Q: What does PBE give for O-site N in rhombohedral barium titanate (16.7% N doping)?
A: The calculated widest gap near the Fermi level is 0.995 eV and the calculated gap between filled and empty levels is 0.000 eV.
Measurements on undoped BaTiO3 (perovskite, P4mm) find a band gap of 3.3 eV (approximate).